Simulation summary

tetragonal Zr4Ti4Cu3Ag in #107; PET-OMat-S (machine-learned potential) (remark: doubtful: the cell and its end members may not have kept one structure); alloy formation enthalpy from the P4/nmm parent compounds ZrTiAg and ZrTiCu 8.778 meV atom⁻¹